Calculated properties

r²SCAN+D3(BJ)-ATM gives Sr<sub>2</sub>InSn in P2<sub>1</sub>/m, no. 11 a density of states within about 0.4 eV of the Fermi level of 0.489 states/eV per atom.

PET-OMat-S (machine-learned potential) predicts that the (100) surface of Pb4STe3 in C2/m (14.5 Å film) has a surface energy of 0.32 J/m2.